Computed values

GeSe₂ glass, reaction Se-Se + HCl → Se-Cl + H-Se of one molecule with one Se-Se bond, at one 2.35 Å bond picked as typical, with the attacked Se bonded to 1 Se and 1 Ge, and the leaving Se to 1 Se and 1 Ge at an angle of 96° to the bond, with the molecule beside it, before it reacts; r2SCAN+rVV10 (remark: a learned potential made the glass); Bader charge of the attacked Se: -0.23 e; Bader charge of the leaving Se: -0.19 e; Bader charge of the molecule's Cl: -0.39 e; Bader charge of the transferred H: 0.30 e